{"formula": "Ti3MoGa2", "sg": "Cmmm, #65", "case": "(100) face, film thickness 4.3 Å", "xc": "r2SCAN meta-GGA", "mean distance to the nearest neighbour [Å]": 2.640, "distance between the film's outermost nuclei [Å]": 2.483, "shortest distance between two atoms [Å]": 2.482}
{"formula": "Sr2TeBr2", "sg": "R-3m", "case": "sheet, 2 layers", "xc": "SevenNet-l3i5+D3(BJ) (machine-learned potential)", "cleavage energy [J/m²]": 0.19}
{"formula": "KBaBi", "case": "thin film exposing the (11-20) face, ≈12 Å thick, K → Rb substitution at the outermost K sites", "xc": "r2SCAN meta-GGA", "remark": "doubtful: the gap is so narrow that the bands may be crossed or inverted", "calculated band gap [eV]": 0.11}
{"formula": "TaNb5Ir2", "sg": "P-4m2", "case": "Zr substituting for Nb (site 2 of 2), 1 in 20", "xc": "HISS", "density of states within about 0.4 eV of the Fermi level [states/eV per atom]": 0.380}
{"formula": "CaLaAgSi3", "sg": "Fmmm", "case": "Ga substituting for Si (site 1 of 2), 1 in 12", "xc": "r2SCAN meta-GGA", "substitution energy [eV]": -0.04}
{"formula": "RbBrCl2", "sg": "P63/mmc", "xc": "r2SCAN meta-GGA", "lattice constant a [Å]": 5.348, "lattice constant c [Å]": 14.54}
{"formula": "CrCo3", "case": "thin film exposing the (0001) face, ~8 Å thick", "xc": "mBEEF", "remark": "doubtful", "calculated band gap [eV]": 0.00}
{"formula": "Ru3Co3Ge2Si4", "sg": "Amm2", "case": "neutral Co vacancy (site 2 of 3), 36-atom cell, from the pure elements", "xc": "HSE06 hybrid DFT", "remark": "doubtful: it includes the strain energy of another functional's geometry", "defect formation energy [eV]": 1.60}
{"formula": "MoP", "sg": "P3m1", "case": "Lu substituting for Mo, 1 in 18", "xc": "r²SCAN+rVV10+SOC", "remark": "doubtful: it includes the strain energy of another functional's geometry", "substitution energy [eV]": -0.21}
{"formula": "Ti6Bi2P", "sg": "P-62m, #189", "case": "(10-10) face, film thickness 6.3 Å", "xc": "AM05", "work function [eV]": 3.49}
{"formula": "ordered Ge0.7Si0.3", "sg": "Cm, #8", "case": "neutral silicon on the germanium site (Si_{Ge}) (site 4 of 7), 30-atom cell, Si-rich growth conditions", "xc": "DFT-LDA", "remark": "doubtful: it includes the strain energy of another functional's geometry", "defect formation energy [eV]": 0.05}
{"formula": "NaZn2AlSeS3", "sg": "Cm, #8", "xc": "HSE06 hybrid DFT", "volume [Å³ per atom]": 22.1}
{"formula": "MgCdS2", "sg": "P-4m2", "case": "(100) surface, 6.1 Å film", "xc": "HSE06 hybrid DFT", "ionization potential [eV]": 6.52}
{"formula": "barium silicide", "sg": "C2/m, #12", "case": "substitutional gallium impurity at the silicon site (Ga_{Si}) (site 2 of 2), 1/16 substitution", "xc": "DFT (PBEsol)", "remark": "doubtful: the average over energy may be far from the value at the Fermi level itself, and can even change the other way", "density of states within about 0.4 eV of the Fermi level [states/eV per atom]": 0.401}
{"formula": "Ta4SnC2As", "sg": "P-6m2, #187", "case": "substitutional hafnium impurity at the tantalum site (Hf_{Ta}) (site 1 of 2), 1/16 substitution", "xc": "DFT (PBEsol)", "density of states within about 0.4 eV of the Fermi level [states/eV per atom]": 0.398}
{"formula": "BaAgSbSe3", "sg": "P21/m, #11", "case": "(010) face, film thickness 12.7 Å", "xc": "DFT (PBEsol)", "calculated smallest direct gap [eV]": 1.168}
{"formula": "BaMo3Se3", "sg": "P63/m", "xc": "r2SCAN meta-GGA", "energy of formation [eV per atom]": -0.98}
{"formula": "Ru2Al3", "sg": "I4/mmm, #139", "case": "substitutional lead impurity at the ruthenium site (Pb_{Ru}), 1/18 substitution", "xc": "r2SCAN meta-GGA", "substitution energy [eV]": 3.74}
{"formula": "Na2MgZrSe4", "sg": "P2/m", "case": "neutral Na-on-Zr antisite, 32-atom cell", "xc": "MS2", "calculated widest gap near the Fermi level [eV]": 1.572, "calculated gap between filled and empty levels [eV]": 0.000}
{"formula": "CsCl-type TmCd", "sg": "Pm-3m", "case": "(110) surface, 5.2 Å film", "xc": "r2SCAN meta-GGA", "remark": "doubtful", "surface energy [J/m²]": 0.76}
{"formula": "SrMgAg", "sg": "P4/nmm, #129", "xc": "PET-OMat-S (machine-learned potential)", "volume [Å³ per atom]": 28.9}
{"formula": "Pd2B", "sg": "Pnnm, #58", "case": "substitutional titanium impurity at the palladium site (Ti_{Pd}), 1/16 substitution", "xc": "TM", "remark": "doubtful: it includes the strain energy of another functional's geometry", "substitution energy [eV]": 0.31}
{"formula": "TiFe4Au", "sg": "F-43m, #216", "case": "neutral missing titanium atom (V_{Ti}), 24 atoms/cell", "xc": "TASK", "remark": "doubtful", "density of states within about 0.4 eV of the Fermi level [states/eV per atom]": 0.559, "spin polarisation near the Fermi level [%]": -65.37, "net spin moment of the cell [μB]": 38.23, "largest spin moment on one atom [μB]": 2.725}
{"formula": "Mg8AuAl2", "sg": "Immm, #71", "case": "(001) face, film thickness 14.3 Å", "xc": "HSE06 hybrid DFT", "calculated band gap [eV]": 0.00}
{"formula": "ordered LiIn0.5Ga0.5Se2", "sg": "I-4, #82", "case": "substitutional lead impurity at the gallium site (Pb_{Ga}), 1/5 substitution", "xc": "HSE06 hybrid DFT", "calculated widest gap near the Fermi level [eV]": 1.098, "calculated gap between filled and empty levels [eV]": 0.739, "net spin moment of the cell [μB]": 1, "largest spin moment on one atom [μB]": 0.148}
{"formula": "ZrCo2Al", "sg": "Fm-3m, #225", "case": "(110) face, film thickness 10.6 Å", "xc": "HSE06 hybrid DFT", "net moment [μB per atom]": 0.47}
{"formula": "MgTiCuIn", "sg": "P4mm", "case": "(110) surface, 10.7 Å film", "xc": "HSE06 hybrid DFT", "work function [eV]": 4.01}
{"formula": "Ti3MoCo2", "sg": "P4/mmm, #123", "case": "(101) face, film thickness 5.7 Å", "xc": "DFT-LDA", "remark": "doubtful: it includes the strain energy of another functional's geometry", "surface energy [J/m²]": 2.93}
{"formula": "NiTe", "sg": "R3m", "case": "(11-20) surface, 10.3 Å film", "xc": "PET-OMat-S (machine-learned potential)", "surface energy [J/m²]": 0.43}
{"formula": "Ge3O4", "case": "thin film exposing the (010) face, ~12 Å thick", "xc": "HSE06 hybrid DFT", "electron affinity [eV]": 3.81}
{"formula": "CaLaCo4As4", "sg": "P4/mmm, #123", "xc": "r2SCAN meta-GGA", "remark": "doubtful; without LO-TO splitting", "top optical phonon [cm⁻¹]": 278}
{"formula": "ordered Ga0.75Al0.25Se", "sg": "P3m1, #156", "case": "substitutional iodine impurity at the selenium site (I_{Se}) (site 5 of 8), 1/24 substitution", "xc": "r²SCAN+D3(BJ)", "lattice constant a [Å]": 3.762, "lattice constant c [Å]": 32.34, "mean distance from the doped site to its 3 nearest neighbours [Å]": 2.789, "change in volume per atom [%]": 0.680}